K<sub>4</sub>Cu<sub>2</sub>SbBi [Amm2], Zn<sub>Cu</sub> defect, 1 in every 8 substituted
functional: DFT (LDA)
remark: doubtful: it includes the strain energy of another functional's geometry
substitution energy: 0.1 eV